r²SCAN predicts that Si with 1 Si atom(s) removed and 3 O atom(s) added (configuration 640529) has an energy relative to the starting structure of -0.49 eV.